First-principles data

Task: estimate the CCSD(T)//ωB97X-D3(BJ) result for the gas-phase dissociative electron attachment e⁻ + Zr(vinyl)Cl3 → Zr(vinyl)Cl2⁻ (rearranged) + Cl (remark: not checked against measurements).
Answer: 0 K thermochemical threshold energy 2.55 eV

Task: estimate the rev-vdW-DF2 result for Sn_3/α-cristobalite SiO2(101), F coverage 4.9 per nm² (unreacted with the surface) (remark: the same calculation in r2SCAN+rVV10 missed its lab check).
Answer: energy of the heaped or upright form less the flat-lying form 0.03 eV

Task: estimate the r2SCAN+rVV10 result for Ca-substituted wurtzite Al0.67Sc0.33N, 6.25% on cation sites, with 2.08% of N sites vacant to compensate (stress-free, one quasi-random Al29Sc16Ca3N47 cell).
Answer: effective coordination of N atoms 3.7 and mean bond length around N 1.957 Å

Q: What does r²SCAN give for an In atom (bonded to 5 O; 3.74 Å from the defect) at an O vacancy (charge +2; the missing O was bonded to 1 In, 1 Ga and 1 Zn; nearest metals In at 2.3 Å, Zn at 2.5 Å, Ga at 2.7 Å, In at 3.4 Å and In at 3.5 Å) in amorphous phase of In-Ga-Zn-O with 1:1:4 cation stoichiometry (remark: such values missed their lab check, which had only other elements; a learned potential made the glass)?
A: The QCC C_Q for In-115 is -150 MHz and the ηQ is 0.68.

Task: estimate the r2SCAN+rVV10 result for a NaCl-type MgO–CaO superlattice with (001) orientation (2 and 2 cation planes in turn, stress-free, space group P4/nmm, pseudocubic axes a ≤ b) (remark: this method missed its lab check).
Answer: soft-mode frequency along the a axis 112 1/cm, soft-mode wavenumber along b 112 1/cm, frequency of the c-polarised soft phonon 295 1/cm, soft-mode fraction of the ionic dielectric constant along a 0.92, Δε_soft/ε_ion along b 0.92 and soft-mode share of the c-axis lattice permittivity 0.27

Q: What does ωB97X-D3(BJ) give for gaseous NbS2⁺ (singlet, cation of: niobium disulfide)?
A: The zero-point energy EZP is 0.092 eV.

Task: estimate the harmonic transition-state theory on r2SCAN+rVV10//rev-vdW-DF2 result for the CH3NH* ⟶ CH2NH* + H* dissociation on the mixed Ru/Si-terminated (110) facet of RuSi (CsCl type) (remark: the same calculation in rev-vdW-DF2 missed its lab check on barriers).
Answer: log10(kf/s⁻¹) at 200 °C 4.4, log10(kf/s⁻¹) at 300 °C 5.8, log10(kf/s⁻¹) at 400 °C 6.8 and log10(k_rev/s⁻¹) at 300 °C, per site at unit coverages 8.3

Task: estimate the PBE0-D3(BJ) on r2SCAN+rVV10 geometries result for the reaction Si-N + H2 → Si-H + H-N of one molecule with one Si-N bond in amorphous Si2N2O (mean over 3 typical bonds) (remark: the same calculation in r2SCAN+rVV10 missed its lab check on reaction energies; a learned potential made the glass; at some sites the attacked bond doesn't fully break).
Answer: E(product) − E(empty glass) − E(free molecule) 1.68 eV

Q: What does HSE06 ΔSCF on r2SCAN geometries give for an O atom (of a hydroxyl; neighbours In at 2.22 Å (which has 6 O), In at 2.24 Å (3 O), Zn at 2.24 Å (5 O); H at 0.967 Å; 0.97 Å from the defect) at interstitial H (charge -1; as a hydroxyl; nearest metals Zn at 2.5 Å, In at 2.5 Å, In at 2.7 Å, Zn at 2.7 Å and Zn at 2.8 Å) in amorphous InGaZnO4 generated with a cooling rate of 270 K/ps (remark: a learned potential made the glass; the structure isn't a minimum in HSE06; it may ionize in a larger cell; metals trap two of the electrons, and in HSE06 such forms are almost never as stable as charge +1; includes a lasting rearrangement of the glass; without the cell's charged background, about 0.2 eV higher per unit of positive charge)?
A: The ΔBE(O 1s) relative to the O mean in the defect-free film is 1.03 eV.

Task: estimate the ωB97X-D3(BJ) result for gaseous PO2F (name: fluorodioxophosphorus).
Answer: harmonic vibrational frequency of mode 1 of 6 (ascending order) 436 1/cm, harmonic vibrational frequency of mode 2 of 6 (ascending order) 446 1/cm, harmonic vibrational frequency of mode 3 of 6 (ascending order) 448 1/cm, harmonic vibrational frequency of mode 4 of 6 (ascending order) 914 1/cm, harmonic vibrational frequency of mode 5 of 6 (ascending order) 1228 1/cm and harmonic vibrational frequency of mode 6 of 6 (ascending order) 1514 1/cm

Q: What does ωB97M-V/C-PCM//B3LYP-D4 give for aqueous-phase silicon–nitrogen bond scission by two HF in silicon nitride modeled as the Si(OH)3-NHSiH3 cluster (3 further explicit waters, etchant at 1 mol/L, its parts already together, associative path) (remark: this method missed its lab check; ωB97M-V's Si-N barriers are far below those from measured etch rates)?
A: The Gibbs free energy barrier at 25 °C (largest rise from the reactants or any preceding minimum) is 34.5 kJ/mol and the log10 of the pseudo-first-order Eyring rate constant per bond in s⁻¹ at 25 °C and 1 mol/L preassociated etchant is 6.8.

Q: What does r2SCAN+rVV10 with spin–orbit coupling give for Zn_Sn in free-standing puckered monolayer SnS (remark: one charge is never the lowest in HSE06 (negative U); such values missed their lab check)?
A: The charge-state transition level (0/-1) referenced to the VBM is 1.91 eV, the charge-state transition level (0/-1) under the CBM is -0.12 eV, the (0/-1) charge transition level relative to the vacuum level is -3.05 eV, the charge-state transition level (-1/-2) referenced to the VBM is 1.98 eV, the charge-state transition level (-1/-2) under the CBM is -0.20 eV and the (-1/-2) charge transition level relative to the vacuum level is -2.98 eV.